SevenNet-l3i5 (machine-learned potential) run on RuNiCu2Al4 in Pmmm finished: shear modulus (Hill average) = 43.27 GPa, Young's modulus (Hill average) = 117.1 GPa, Poisson's ratio (Hill average) = 0.353, longitudinal speed of sound in a polycrystal = 5.523 km/s, transverse speed of sound in a polycrystal = 2.634 km/s, elastic Debye temperature = 373.8 K